ordered Mg0.5Zn0.5O (P-6m2) (under biaxial strain of -2.25% in the (10-10) plane) was studied in SevenNet-l3i5+D3(BJ) (machine-learned potential), where its volume per atom equals 11.1 Å³ per atom. Fe4SrCsAs4 (C2/m) was studied in DFT-PBE (remark: doubtful: it includes the strain energy of another functional's geometry), where its formation enthalpy equals -0.35 eV/atom.